First-principles data

- α-cristobalite SiO2 (101) with silanol number αOH = 4.9 nm⁻² (single silanols), O atom (in C2H8AlHfO3; bonded to H and Hf; accepting an H bond from O) of the adsorbed product of the step Hf-O-H* + AlMe3 → Hf-O-AlMe2* + CH4 (earlier: HfCl4 binds at O-H and loses Cl as HCl, then H2O replaces the grafted group's Cl with OH, releasing HCl (three times)), θ = 0.61 nm⁻²: r2SCAN+rVV10 (remark: the product may have lower forms) bond length O-H 0.96 Å, bond length O-Hf 1.97 Å, hydrogen-bond length from H to its acceptor (accepted from O) 1.93 Å, height above the adsorbate-free surface's top heavy atom 1.6 Å
- amorphous Al2O3 surface at a coverage of 7.2 OH per nm², surface O atom (bonded to H and Al, and to Si of the adsorbate; level with the adsorbate-free surface's top heavy atom) beside intact adsorbed Si(nPr)Cl3, θ = 0.90 nm⁻²: r2SCAN+rVV10 (remark: one small patch, and a learned potential made the glass; the surface is metastable, as it has a lower form; at best metastable, as a reacted form is lower; a bond of the surface opens) bond length O-H 0.98 Å, bond length O-Al 1.90 Å, bond length O-Si (to the adsorbate) 1.73 Å
- hydroxyl-covered monoclinic HfO2(-111) with OH densities of 2.3 nm⁻² (terminal) and 2.3 nm⁻² (bridging), surface O atom (bonded to H and Hf, and to Al of the adsorbate; 0.1 Å above the adsorbate-free surface's top heavy atom) beside intact adsorbed AlCl3, θ = 0.76 nm⁻²: r2SCAN+rVV10 bond length O-H 0.96 Å, bond length O-Hf 2.11 Å, bond length O-Al (to the adsorbate) 1.81 Å